compound	symmetry	method	result
CoCu	Amm2	r²SCAN	density of states within about 0.2 eV of the Fermi level 0.606 states/eV per atom; spin polarisation near the Fermi level -51.15 %; largest spin moment on one atom 1.850 μB
Ba$_3$TaO$_6$	C2/m, monoclinic	r²SCAN	density of states within about 0.2 eV of the Fermi level 1.110 states/eV per atom
BaSr$_4$La$_4$	I4/mmm, tetragonal	HSE12s	density of states within about 0.2 eV of the Fermi level 1.752 states/eV per atom
FePd$_3$Ni$_4$	I4/mmm, tetragonal	rVV10	density of states within about 0.2 eV of the Fermi level 1.019 states/eV per atom; spin polarisation near the Fermi level -63.17 %; largest spin moment on one atom 3.045 μB; magnetocrystalline anisotropy (positive for an easy axis) -0.038 meV/atom; magnetocrystalline anisotropy per volume (positive for an easy axis) -0.464 MJ/m³; orbital moment of the most magnetic element 0.067 μB